First-principles data

triclinic V5Zn6Li6SbO24 in P1, No. 1 by DFT-PBEsol → net spin moment 0.0 Bohr magnetons per atom
KRhSb in P4/nmm by DFT-r2SCAN (remark: the magnetic order is undecided) → net spin moment 0.1 Bohr magnetons per atom
monoclinic Sc14K4S21 in C2/m, No. 12 by DFT-PBEsol → net spin moment 0.0 Bohr magnetons per atom
rhombohedral TiAlLaSrO6 in R3, No. 146 by DFT-r2SCAN → net spin moment 0.0 Bohr magnetons per atom
Pd3As2 in Ibam by DFT-r2SCAN → net spin moment 0.0 Bohr magnetons per atom
tetragonal Al2La2B9 in I4/mmm, No. 139 by DFT-r2SCAN → net spin moment 0.0 Bohr magnetons per atom
cubic Sb4Si3O12 in I-43d, No. 220 by r2SCAN+rVV10 → net spin moment 0.0 Bohr magnetons per atom
orthorhombic InCuTeS in I212121, No. 24 by r2SCAN+rVV10 → net spin moment 0.0 Bohr magnetons per atom
monoclinic PaYO4 in C2/m, No. 12 by DFT-r2SCAN → net spin moment 0.0 Bohr magnetons per atom
rhombohedral Nb9Ir2N8 in R3m, No. 160 by DFT (LDA) → net spin moment 0.0 Bohr magnetons per atom
Sb2O3 in P21/m by DFT-r2SCAN → net spin moment 0.0 Bohr magnetons per atom
rhombohedral AlGa3Mo in R-3m, No. 166 by DFT-r2SCAN → net spin moment 0.0 Bohr magnetons per atom